First-principles data

Compound  Space group  System  Method  Remark  Result
WMoO6  P4/nmm  +3% biaxial strain in the (001) plane  GGA-PBEsol  -  energy relative to the unstrained structure 33.04 meV atom⁻¹; average in-plane stress (tensile positive) 12.76 GPa
Nb3AsP2  C2  +0.8% biaxial strain in the (100) plane  PET-OMAD-S (machine-learned potential)  -  energy relative to the unstrained structure 1.926 meV atom⁻¹; average in-plane stress (tensile positive) 2.314 GPa
Cu4Al3  C2/m  +2% biaxial strain in the (001) plane, other dimensions held  EAM (force field)  -  energy relative to the unstrained structure 9.982 meV atom⁻¹; average in-plane stress (tensile positive) 6.064 GPa
PbSiO3  Pm-3m  +6.75% shear strain between [001] and [110]  r²SCAN+D3(BJ)  -  energy relative to the unstrained structure 33.34 meV atom⁻¹; shearing stress (τ) 15.80 GPa
HgCd3S2Se2  P3m1  +1% biaxial strain in the (0001) plane  Stillinger-Weber (force field)  -  energy relative to the unstrained structure 1.939 meV atom⁻¹; average in-plane stress (tensile positive) 1.168 GPa
beta-MoSi2  -  +2.4% uniaxial strain along [1-100]  PET-OMAD-S (machine-learned potential)  -  energy relative to the unstrained structure 7.403 meV atom⁻¹; tension-positive uniaxial stress 7.245 GPa
SrCaAl4Si4  P2/m  -2% biaxial strain in the (001) plane  RPBE  -  energy relative to the unstrained structure 8.725 meV atom⁻¹; average in-plane stress (tensile positive) -3.266 GPa
Mn6O  P-31m  +1.5% uniaxial strain along [0001], other dimensions held  CHGNet 0.3.0 (machine-learned potential)  doubtful: it relaxed to a cell whose proportions differ from the given one's by over 8%  energy relative to the unstrained structure 2.464 meV atom⁻¹; tension-positive uniaxial stress 4.796 GPa
ordered W0.5Mo0.5S2  P-6m2  +1.5% biaxial strain in the (0001) plane, other dimensions held  GGA-PBE  doubtful: it includes the strain energy of another functional's geometry  energy relative to the unstrained structure -6.314 meV atom⁻¹
ScGaAl2O6  R3  +4.5% biaxial strain in the (0001) plane, other dimensions held  GGA-PBEsol  -  energy relative to the unstrained structure 58.82 meV atom⁻¹; average in-plane stress (tensile positive) 19.74 GPa
TiPBr  P3m1  -0.5% biaxial strain in the (0001) plane  PBE+D3(BJ)  -  energy relative to the unstrained structure 0.565 meV atom⁻¹; average in-plane stress (tensile positive) -0.678 GPa
SnWO5  Pmma  -0.8% biaxial strain in the (001) plane  rev-vdW-DF2  doubtful  energy relative to the unstrained structure 1.173 meV atom⁻¹